DFT results

Task: estimate the DFT-r2SCAN result for Sc3AlN4 [C2/m, #12].
Answer: V/N 10.7 Å^3/atom

Q: What does DFT-r2SCAN give for Cs4CdAsP [R3m, #160]?
A: The V/N is 47.1 Å^3/atom.